First-principles data

Compound, Case, Functional, Ta-N Wiberg bond order (bond to the leaving group), Intrinsic atomic orbital charge on the central Ta [e], Intrinsic atomic orbital charge on the leaving N [e], Ta-F Wiberg bond order (forming bond)
first transition state in the aqueous cleavage of the Ta-N bond of TaO(OH)2-NHTaO(OH)2 (a cluster model of the oxidised surface of a nitride of Ta) by F⁻, "3 further explicit waters, etchant at 1 mol/L, a path on which the metal first binds the new group; at this point: Ta-F forms", ωB97M-V/SMD//B3LYP-D4, 0.46, 1.91, -0.97, 0.09